DFT results

crystal & space group & system & measured & method & remark & result \\
\hline
HfNH & F-43m & - & - & PET-OMAD-S (machine-learned potential) & - & lowest zone-centre optic mode frequency (negative when imaginary) 430.0 cm⁻¹ \\
In4BP2As3 & R3m & - & - & PET-OMat-S (machine-learned potential) & - & G_VRH 26.99 GPa; isotropic Young's modulus in the Voigt–Reuss–Hill (VRH) scheme 70.08 GPa; elastic constant C11 88.20 GPa; elastic constant C12 43.18 GPa; elastic constant C13 33.46 GPa; elastic constant C33 127.6 GPa \\
La2GaTe & Cmcm & - & - & r2SCAN & without LO-TO splitting & highest Γ-point phonon frequency 151 cm⁻¹ \\
zinc-blende CdS & F-43m & +1.6% uniaxial strain along [111] & unstrained CdS (sphalerite, F-43m): band gap = 2.42 eV (298 K) & HSE06 & - & calculated minimum direct band gap 1.752 eV \\
ZrSnCl6 & R-3 & +0.8% uniaxial strain along [0001] & - & PET-MAD-S 1.6 (machine-learned potential) & - & lowest zone-centre optic mode frequency (negative when imaginary) 35.87 cm⁻¹ \\
CoNi2 & I4/mmm & +1% biaxial strain in the (001) plane & - & r2SCAN & - & D(E) averaged from about 0.2 eV below to about 0.2 eV above E_F 0.840 states/eV per atom; ⟨v_F⟩ 3.835 10⁵ m/s; degree of spin polarisation around E_F -63.28 %; max. atomic spin moment m_s 1.982 μ_B; E(ε) − E(0) 2.161 meV per atom; mean biaxial stress (tension positive) 3.059 GPa \\
HfSeTe & P3m1 & +2% biaxial strain in the (0001) plane & - & SCAN+rVV10 & - & E(ε) − E(0) 6.096 meV per atom; mean biaxial stress (tension positive) 1.941 GPa \\
B2PSb & R3m & - & - & PBEsol & without LO-TO splitting & highest Γ-point phonon frequency 767 cm⁻¹ \\
Rb2CaMgBi2 & P-4m2 & - & - & r2SCAN & - & formation energy -0.76 eV atom⁻¹ \\
NbTlO3 & R3m & - & - & r2SCAN & - & cell volume per atom 13.9 Å3/atom \\
MoWO6 & R3m & +1% uniaxial strain along [0001] & - & PET-MAD-S 1.6 (machine-learned potential) & - & cell volume per atom 14.2 Å3/atom \\
SrAl2O4 & P6322 & on the lattice of BaAl2O4 & - & r2SCAN & - & lowest zone-centre optic mode frequency (negative when imaginary) -98.52 cm⁻¹ \\
Cu2AgKBr4 & I222 & - & - & PBEsol & - & cell volume per atom 27.1 Å3/atom \\
Hf3WS8 & P-6m2 & - & - & rVV10 & - & D(E) averaged from about 0.4 eV below to about 0.4 eV above E_F 0.253 states/eV per atom \\
YAl3O6 & R3 & +0.75% uniaxial strain along [0001] & - & BLYP & - & cell volume per atom 10.3 Å3/atom \\
Ba2TaO4 & I4/mmm & at 2 GPa & - & TM & - & D(E) averaged from about 0.2 eV below to about 0.2 eV above E_F 0.291 states/eV per atom \\
PbLi2GeSeS3 & Cm & - & - & MS0 & - & formation energy -0.86 eV atom⁻¹ \\
ZnVZr2 & P4/mmm & on the lattice of Ti2VZn & - & HISS+SOC & - & calculated E_gap 0.00 eV \\
TlGaCu2S4 & I-42m & - & - & N12-SX & - & calculated minimum direct band gap 0.606 eV \\
Ga6Se5S & P3m1 & +1.6% uniaxial strain along [1-100] & - & PET-OMAD-S+D3(BJ) (machine-learned potential) & - & cell volume per atom 22.6 Å3/atom \\
NaBO2 & I-42d & on the lattice of AgBO2 & - & HSE06 & - & calculated E_gap 7.32 eV \\
TiSiC2 & R3m & +1% biaxial strain in the (0001) plane & - & SCAN+rVV10 & - & cell volume per atom 11.8 Å3/atom \\
L12 TaRh3 & Pm-3m & -1.2% uniaxial strain along [001] & - & PET-OMAD-S (machine-learned potential) & without LO-TO splitting & highest Γ-point phonon frequency 228 cm⁻¹ \\
Al2GaNP2 & P3m1 & - & - & PET-OMAD-S (machine-learned potential) & - & lowest zone-centre optic mode frequency (negative when imaginary) 78.73 cm⁻¹ \\
SnAu2InSb2 & P-4m2 & - & - & r2SCAN & - & polarization-averaged intraband plasma energy 5.157 eV; basal-plane Drude plasma energy ħω_p 5.152 eV; unscreened plasma frequency along c 5.167 eV; orientation-averaged ρλ product 15.13 10⁻¹⁶ Ω m²; basal-plane resistivity scaling figure of merit (ρ_0λ) 15.22 10⁻¹⁶ Ω m²; ρλ along the c-axis 14.94 10⁻¹⁶ Ω m² \\
Pb2TiS3Se3 & P3m1 & - & - & vdW-DF3-opt1 & - & formation energy -0.44 eV atom⁻¹ \\
AlGa2BN4 & P-42m & +1.5% shear strain between [100] and [001] & - & WC & - & calculated minimum direct band gap 2.938 eV \\
Cs3RbPd2Te4 & C2 & at 1 GPa & - & PBEsol & - & calculated E_gap 0.66 eV \\
CdSe & R3m & -1% uniaxial strain along [1-100] & unstrained CdSe (P63mc): band gap = 1.7 eV (bulk) & HSE06 & - & calculated minimum direct band gap 1.500 eV; E(ε) − E(0) 0.414 meV per atom; uniaxial stress (tension positive) -0.453 GPa \\
CuPt2Zr & I4/mmm & - & - & EAM (force field) & doubtful: it relaxed to a cell whose proportions differ from the given one's by over 8% & lowest zone-centre optic mode frequency (negative when imaginary) 95.11 cm⁻¹ \\
MoTiGeC3 & P3m1 & +1.6% biaxial strain in the (0001) plane, other dimensions held & - & r2SCAN & without LO-TO splitting & highest Γ-point phonon frequency 722 cm⁻¹ \\
Sn3WS5Se3 & Pm & - & - & rVV10 & - & lowest zone-centre optic mode frequency (negative when imaginary) 38.39 cm⁻¹ \\